Relaxed structures from a DFT study of CH2CHCH adsorbed on Ir(100)

They can include metastable forms and reference structures, such as a clean host or a free molecule. Learned potentials proposed many of the starting structures, and made any amorphous part.

A slab (C3H4Ir80), relaxed in rev-vdW-DF2 with the first 48 atoms held:
87
Lattice="10.9144 0 0 0 10.9144 0 0 0 25" pbc="T T F"
Ir 0 0 6
Ir 2.729 0 6
Ir 5.457 0 6
Ir 8.186 0 6
Ir 0 2.729 6
Ir 2.729 2.729 6
Ir 5.457 2.729 6
Ir 8.186 2.729 6
Ir 0 5.457 6
Ir 2.729 5.457 6
Ir 5.457 5.457 6
Ir 8.186 5.457 6
Ir 0 8.186 6
Ir 2.729 8.186 6
Ir 5.457 8.186 6
Ir 8.186 8.186 6
Ir 1.364 1.364 7.929
Ir 4.093 1.364 7.929
Ir 6.822 1.364 7.929
Ir 9.55 1.364 7.929
Ir 1.364 4.093 7.929
Ir 4.093 4.093 7.929
Ir 6.822 4.093 7.929
Ir 9.55 4.093 7.929
Ir 1.364 6.822 7.929
Ir 4.093 6.822 7.929
Ir 6.822 6.822 7.929
Ir 9.55 6.822 7.929
Ir 1.364 9.55 7.929
Ir 4.093 9.55 7.929
Ir 6.822 9.55 7.929
Ir 9.55 9.55 7.929
Ir 0 0 9.859
Ir 2.729 0 9.859
Ir 5.457 0 9.859
Ir 8.186 0 9.859
Ir 0 2.729 9.859
Ir 2.729 2.729 9.859
Ir 5.457 2.729 9.859
Ir 8.186 2.729 9.859
Ir 0 5.457 9.859
Ir 2.729 5.457 9.859
Ir 5.457 5.457 9.859
Ir 8.186 5.457 9.859
Ir 0 8.186 9.859
Ir 2.729 8.186 9.859
Ir 5.457 8.186 9.859
Ir 8.186 8.186 9.859
Ir 1.37 1.359 11.838
Ir 4.088 1.373 11.82
Ir 6.819 1.367 11.828
Ir 9.552 1.36 11.825
Ir 1.359 4.096 11.819
Ir 4.099 4.101 11.823
Ir 6.817 4.087 11.831
Ir 9.543 4.093 11.818
Ir 1.359 6.827 11.812
Ir 4.094 6.826 11.816
Ir 6.825 6.817 11.813
Ir 9.548 6.824 11.816
Ir 1.362 9.55 11.818
Ir 6.833 9.54 11.808
Ir 4.091 9.553 11.82
Ir 9.553 9.553 11.822
Ir 8.188 2.727 13.647
Ir 10.895 2.732 13.638
Ir 2.724 5.486 13.628
Ir 5.459 5.465 13.644
Ir 8.182 5.457 13.64
Ir 10.91 5.462 13.637
Ir 0.003 8.187 13.639
Ir 2.728 8.189 13.639
Ir 5.463 8.173 13.633
Ir 8.185 8.184 13.638
Ir 0.013 10.91 13.647
Ir 8.184 10.908 13.639
Ir 2.768 0.017 13.732
Ir 5.421 2.708 13.704
Ir 2.703 2.778 13.665
Ir 5.463 10.903 13.676
C 4.183 0.46 15.226
C 4.388 1.897 15.557
C 3.153 2.695 15.732
H 4.211 10.657 16.062
H 2.31 2.159 16.191
H 3.307 3.688 16.169
H 5.21 2.106 16.266

A slab (C3H4Ir80), relaxed in rev-vdW-DF2 with the first 48 atoms held:
87
Lattice="10.9144 0 0 0 10.9144 0 0 0 25" pbc="T T F"
Ir 0 0 6
Ir 2.729 0 6
Ir 5.457 0 6
Ir 8.186 0 6
Ir 0 2.729 6
Ir 2.729 2.729 6
Ir 5.457 2.729 6
Ir 8.186 2.729 6
Ir 0 5.457 6
Ir 2.729 5.457 6
Ir 5.457 5.457 6
Ir 8.186 5.457 6
Ir 0 8.186 6
Ir 2.729 8.186 6
Ir 5.457 8.186 6
Ir 8.186 8.186 6
Ir 1.364 1.364 7.929
Ir 4.093 1.364 7.929
Ir 6.822 1.364 7.929
Ir 9.55 1.364 7.929
Ir 1.364 4.093 7.929
Ir 4.093 4.093 7.929
Ir 6.822 4.093 7.929
Ir 9.55 4.093 7.929
Ir 1.364 6.822 7.929
Ir 4.093 6.822 7.929
Ir 6.822 6.822 7.929
Ir 9.55 6.822 7.929
Ir 1.364 9.55 7.929
Ir 4.093 9.55 7.929
Ir 6.822 9.55 7.929
Ir 9.55 9.55 7.929
Ir 0 0 9.859
Ir 2.729 0 9.859
Ir 5.457 0 9.859
Ir 8.186 0 9.859
Ir 0 2.729 9.859
Ir 2.729 2.729 9.859
Ir 5.457 2.729 9.859
Ir 8.186 2.729 9.859
Ir 0 5.457 9.859
Ir 2.729 5.457 9.859
Ir 5.457 5.457 9.859
Ir 8.186 5.457 9.859
Ir 0 8.186 9.859
Ir 2.729 8.186 9.859
Ir 5.457 8.186 9.859
Ir 8.186 8.186 9.859
Ir 1.361 1.36 11.829
Ir 4.074 1.35 11.834
Ir 6.82 1.37 11.805
Ir 9.555 1.364 11.821
Ir 1.366 4.096 11.818
Ir 4.09 4.088 11.82
Ir 6.82 4.09 11.816
Ir 9.55 4.096 11.814
Ir 1.366 6.833 11.832
Ir 4.094 6.818 11.813
Ir 6.826 6.81 11.802
Ir 9.565 6.835 11.825
Ir 1.369 9.549 11.836
Ir 4.096 9.545 11.826
Ir 6.821 9.548 11.807
Ir 9.547 9.557 11.818
Ir 5.485 0.002 13.631
Ir 8.165 0.002 13.629
Ir 2.727 2.741 13.644
Ir 5.459 2.726 13.637
Ir 8.182 2.729 13.637
Ir 10.909 2.74 13.639
Ir 10.912 5.441 13.639
Ir 2.735 5.46 13.642
Ir 5.461 5.456 13.636
Ir 8.183 5.457 13.636
Ir 5.48 8.174 13.625
Ir 8.166 8.183 13.629
Ir 2.76 0.044 13.746
Ir 10.89 0.033 13.688
Ir 10.883 8.133 13.702
Ir 2.761 8.153 13.718
C 2.778 9.458 15.283
C 0.253 9.78 15.421
H 0.184 8.592 15.491
C 1.63 10.197 15.701
H 3.661 9.5 15.931
H 10.401 10.104 16.136
H 1.753 0.041 16.483

A slab (C3H4Ir80), relaxed in rev-vdW-DF2 with the first 48 atoms held:
87
Lattice="10.9144 0 0 0 10.9144 0 0 0 25" pbc="T T F"
Ir 0 0 6
Ir 2.729 0 6
Ir 5.457 0 6
Ir 8.186 0 6
Ir 0 2.729 6
Ir 2.729 2.729 6
Ir 5.457 2.729 6
Ir 8.186 2.729 6
Ir 0 5.457 6
Ir 2.729 5.457 6
Ir 5.457 5.457 6
Ir 8.186 5.457 6
Ir 0 8.186 6
Ir 2.729 8.186 6
Ir 5.457 8.186 6
Ir 8.186 8.186 6
Ir 1.364 1.364 7.929
Ir 4.093 1.364 7.929
Ir 6.822 1.364 7.929
Ir 9.55 1.364 7.929
Ir 1.364 4.093 7.929
Ir 4.093 4.093 7.929
Ir 6.822 4.093 7.929
Ir 9.55 4.093 7.929
Ir 1.364 6.822 7.929
Ir 4.093 6.822 7.929
Ir 6.822 6.822 7.929
Ir 9.55 6.822 7.929
Ir 1.364 9.55 7.929
Ir 4.093 9.55 7.929
Ir 6.822 9.55 7.929
Ir 9.55 9.55 7.929
Ir 0 0 9.859
Ir 2.729 0 9.859
Ir 5.457 0 9.859
Ir 8.186 0 9.859
Ir 0 2.729 9.859
Ir 2.729 2.729 9.859
Ir 5.457 2.729 9.859
Ir 8.186 2.729 9.859
Ir 0 5.457 9.859
Ir 2.729 5.457 9.859
Ir 5.457 5.457 9.859
Ir 8.186 5.457 9.859
Ir 0 8.186 9.859
Ir 2.729 8.186 9.859
Ir 5.457 8.186 9.859
Ir 8.186 8.186 9.859
Ir 1.363 1.365 11.813
Ir 4.089 1.362 11.809
Ir 6.822 1.37 11.813
Ir 9.554 1.363 11.809
Ir 1.364 4.096 11.82
Ir 4.085 4.087 11.808
Ir 6.822 4.101 11.82
Ir 9.559 4.085 11.806
Ir 1.366 6.818 11.823
Ir 4.1 6.818 11.832
Ir 6.821 6.84 11.832
Ir 9.544 6.813 11.823
Ir 4.103 9.536 11.83
Ir 9.535 9.537 11.824
Ir 1.364 9.55 11.813
Ir 6.82 9.56 11.827
Ir 0.001 0.004 13.638
Ir 2.725 0.006 13.637
Ir 5.454 0.026 13.63
Ir 8.191 0.025 13.636
Ir 2.73 2.727 13.636
Ir 5.455 2.727 13.632
Ir 8.189 2.728 13.633
Ir 10.913 2.727 13.635
Ir 2.735 5.449 13.64
Ir 10.905 5.448 13.64
Ir 0.012 8.185 13.634
Ir 2.709 8.185 13.635
Ir 5.462 5.446 13.703
Ir 8.177 5.456 13.71
Ir 8.265 8.227 13.704
Ir 5.391 8.226 13.76
C 6.823 6.001 15.184
C 6.758 7.47 15.343
H 7.763 8.024 15.57
C 5.618 8.178 15.879
H 6.811 5.386 16.097
H 4.825 7.585 16.344
H 5.778 9.168 16.311

A slab (C3H4Ir80), relaxed in rev-vdW-DF2 with the first 48 atoms held:
87
Lattice="10.9144 0 0 0 10.9144 0 0 0 25" pbc="T T F"
Ir 0 0 6
Ir 2.729 0 6
Ir 5.457 0 6
Ir 8.186 0 6
Ir 0 2.729 6
Ir 2.729 2.729 6
Ir 5.457 2.729 6
Ir 8.186 2.729 6
Ir 0 5.457 6
Ir 2.729 5.457 6
Ir 5.457 5.457 6
Ir 8.186 5.457 6
Ir 0 8.186 6
Ir 2.729 8.186 6
Ir 5.457 8.186 6
Ir 8.186 8.186 6
Ir 1.364 1.364 7.929
Ir 4.093 1.364 7.929
Ir 6.822 1.364 7.929
Ir 9.55 1.364 7.929
Ir 1.364 4.093 7.929
Ir 4.093 4.093 7.929
Ir 6.822 4.093 7.929
Ir 9.55 4.093 7.929
Ir 1.364 6.822 7.929
Ir 4.093 6.822 7.929
Ir 6.822 6.822 7.929
Ir 9.55 6.822 7.929
Ir 1.364 9.55 7.929
Ir 4.093 9.55 7.929
Ir 6.822 9.55 7.929
Ir 9.55 9.55 7.929
Ir 0 0 9.859
Ir 2.729 0 9.859
Ir 5.457 0 9.859
Ir 8.186 0 9.859
Ir 0 2.729 9.859
Ir 2.729 2.729 9.859
Ir 5.457 2.729 9.859
Ir 8.186 2.729 9.859
Ir 0 5.457 9.859
Ir 2.729 5.457 9.859
Ir 5.457 5.457 9.859
Ir 8.186 5.457 9.859
Ir 0 8.186 9.859
Ir 2.729 8.186 9.859
Ir 5.457 8.186 9.859
Ir 8.186 8.186 9.859
Ir 1.37 1.369 11.824
Ir 4.089 1.364 11.837
Ir 6.811 1.377 11.833
Ir 9.552 1.368 11.823
Ir 1.363 4.089 11.817
Ir 4.089 4.089 11.835
Ir 6.82 4.095 11.828
Ir 9.551 4.089 11.817
Ir 1.362 6.819 11.808
Ir 4.101 6.817 11.821
Ir 6.823 6.817 11.826
Ir 9.547 6.823 11.813
Ir 4.09 9.549 11.811
Ir 6.825 9.549 11.809
Ir 1.354 9.552 11.803
Ir 9.549 9.554 11.816
Ir 0.011 2.729 13.644
Ir 8.203 2.731 13.643
Ir 2.692 5.484 13.627
Ir 8.201 5.462 13.642
Ir 10.903 5.463 13.636
Ir 0.001 8.187 13.634
Ir 2.723 8.191 13.629
Ir 5.457 8.195 13.636
Ir 8.186 8.188 13.637
Ir 0 10.913 13.638
Ir 2.716 10.889 13.63
Ir 5.464 10.881 13.635
Ir 8.187 10.912 13.64
Ir 2.709 2.735 13.738
Ir 5.442 5.46 13.684
Ir 5.516 2.704 13.751
C 4.002 2.62 15.308
C 4.855 5.04 15.678
C 4.962 3.574 15.772
H 3.954 1.683 15.877
H 3.827 5.41 15.862
H 5.565 5.575 16.324
H 5.694 3.202 16.5
